formula  system  functional  remark  result
monolayer H-MoTe2 on a polar monolayer of CuBiP2S6  √3×√3 on 1×1 cells, rotated by 30°, the polar layer strained to fit, the polar layer's dipole towards H-MoTe2, which lies on its side with the Cu  r2SCAN+rVV10  not checked against measurements  valence band offset (H-MoTe2's edge minus the polar layer's) 0.891 eV; valence band edge of H-MoTe2 relative to the vacuum below the polar layer -5.419 eV; conduction band edge of H-MoTe2 relative to the vacuum below the polar layer -4.228 eV
wurtzite AlN  Li-for-Al substitution next to H at an interstitial site, q = 0, S = 1/2, approximate Cs symmetry  DD-PBE0 on HSE06 geometries  -  integrated spin density summed over all Al sites 0.00 electrons; integrated spin density summed over all H sites 0.00 electrons; integrated spin density summed over all Li sites 0.04 electrons; integrated spin density summed over all N sites 0.96 electrons